Computed values

r²SCAN run on AgNi₂PdSc₄ (R3̄m), neutral antisite scandium on the palladium sublattice, 32-site supercell finished: near-Fermi-level density of states (DOS, window half-width ≈ 0.4 eV) = 0.743 states/eV per atom
HSE06 run on ordered Sr₀.₂₅Ca₀.₇₅Cu (P3m1), tantalum incorporated on the calcium sublattice (site 3 of 3), 1/12 substitution finished: near-Fermi-level density of states (DOS, window half-width ≈ 0.4 eV) = 0.557 states/eV per atom
TM run on ZnRh₂Mo (P4/mmm) finished: near-Fermi-level density of states (DOS, window half-width ≈ 0.4 eV) = 0.602 states/eV per atom
HSE06 run on InNi₂O₄ (I4₁/amd) (remark: doubtful: the cell's symmetry or starting geometry may have kept it from a lower structure) finished: near-Fermi-level density of states (DOS, window half-width ≈ 0.4 eV) = 0.157 states/eV per atom, spin polarization near the Fermi level = 100 %, largest on-site spin moment = 1.457 μ_B
HISS run on Ti2Rh (I4/mmm), Sr substituting for Rh, 1 in 9 finished: near-Fermi-level density of states (DOS, window half-width ≈ 0.4 eV) = 0.423 states/eV per atom
r²SCAN run on Al₆AgNiTi₄ (Imm2), neutral oxygen interstitial, 24-site supercell finished: near-Fermi-level density of states (DOS, window half-width ≈ 0.4 eV) = 0.542 states/eV per atom
BEEF-vdW run on MoW₂TaP₄ (P3m1), bismuth incorporated on the tungsten sublattice (site 1 of 2), 1/8 substitution finished: near-Fermi-level density of states (DOS, window half-width ≈ 0.4 eV) = 0.409 states/eV per atom
r²SCAN run on ZnPdRh₂Sc₄ (R3̄m) finished: near-Fermi-level density of states (DOS, window half-width ≈ 0.4 eV) = 0.554 states/eV per atom
LDA run on WNbSe₃Te (P3m1) finished: near-Fermi-level density of states (DOS, window half-width ≈ 0.4 eV) = 0.472 states/eV per atom
TM run on MoW₂NbTe₈ (P3m1) finished: near-Fermi-level density of states (DOS, window half-width ≈ 0.4 eV) = 0.319 states/eV per atom
r2SCAN+SOC run on HgPd₅Se (P4/mmm), tellurium incorporated on the selenium sublattice, 1/4 substitution finished: near-Fermi-level density of states (DOS, window half-width ≈ 0.4 eV) = 0.356 states/eV per atom
PBEsol run on ZnAgAu₂ (P4/mmm), neutral antisite silver on the gold sublattice, 32-site supercell finished: near-Fermi-level density of states (DOS, window half-width ≈ 0.4 eV) = 0.259 states/eV per atom
r2SCAN-L run on Sr2Ag4GaSn3 (C222), Sb substituting for Sn (4-fold site), 1 in 9 finished: near-Fermi-level density of states (DOS, window half-width ≈ 0.4 eV) = 0.446 states/eV per atom
optB88-vdW run on GaZn₂Ru₄Ge (P4/mmm), neutral antisite germanium on the ruthenium sublattice, 32-site supercell finished: near-Fermi-level density of states (DOS, window half-width ≈ 0.4 eV) = 0.849 states/eV per atom
BEEF-vdW run on Sc4SnSe3 (Cmmm) finished: near-Fermi-level density of states (DOS, window half-width ≈ 0.4 eV) = 0.501 states/eV per atom
optB88-vdW run on ZrTiSn (P31m), neutral Ti-on-Zr antisite, 27-atom cell finished: near-Fermi-level density of states (DOS, window half-width ≈ 0.4 eV) = 0.866 states/eV per atom